Computed values

Within r2SCAN on HSE06 geometries, In on Ga's site next to interstitial F in wurtzite GaN (space group P63mc) (charge 0, spin 1/2, about C1 symmetry, nucleus: F with 2 Ga at 1.86 to 2.01 Å, part of the defect, 2.19 Å from the atom with the most spin) (remark: this charge is never the stable one) is found to have a net spin on the atom (in its Voronoi cell) of 0.071 electrons. Within LC-ωPBE-D3(BJ)/SMD//B3LYP-D4, the aqueous cleavage of the Si-O bond of Si(OH)3-OAs(OH)2 (a cluster model of arsenic-doped oxide) by HF with H3PO4 (3 more waters included explicitly, 1 mol dm⁻³ etchant with its components already associated, proceeds associatively) (remark: this method missed its lab check) is found to have a Gibbs energy barrier at 25 °C (largest rise from the reactants or any minimum reached first) of 51.0 kJ/mol and a log10 of the Eyring rate per bond in s⁻¹ (25 °C, 1 mol/L of preassociated etchant) of 3.9. SiI3OCH3 adsorbed on Si-terminated HfSi(210) (axes b < c < a) was studied in RPBE//rev-vdW-DF2 (remark: the same calculation in rev-vdW-DF2 missed its lab check; an adsorbate has partly split; some starts fell apart, so it may be short-lived), where its adsorption energy (negative if bound) equals -1.22 eV and its formation energy (against CH4(g), H2O(g), SiH4(g), HI(g) and H2(g)) equals -2.38 eV. Within harmonic transition-state theory on rev-vdW-DF2, Co(CH3C(O)CC(CH3)O)(acac)* → Co(acac)* + CH3C(O)CC(CH3)O* on the Co/Si-terminated CoSi2(110) surface (acac: acetylacetonate) (remark: this method missed its lab check on barriers; the surface itself rearranges; the barrier may be too low, as DFT didn't follow the whole path; the barrier may be far too high, as the path may not begin at the reactant's lowest pose) is found to have a log10 of the backward rate constant in s⁻¹ (300 °C, per site at unit coverages) of -8.7.